| crystal | space group | method | result | lab value |
|---|---|---|---|---|
| Tl2ScCl5 | Cmcm | r2SCAN+rVV10 | mean Tl Bader volume 32.9 Å3; mean Sc Bader volume 9.8 Å3; mean Cl Bader volume 31.7 Å3 | - |
| HfS<sub>3</sub> | P2<sub>1</sub>/m, No. 11 | r2SCAN+rVV10 | modulus of rigidity (G) 28.4 GPa; modulus of elasticity in tension 70.3 GPa; Poisson's ratio σ 0.24; theoretical density 5.58 g/cm3; bulk modulus under hydrostatic loading 39.3 GPa; universal anisotropy factor A<sub>U</sub> 2.3 | density = 5.7 g/cm³ |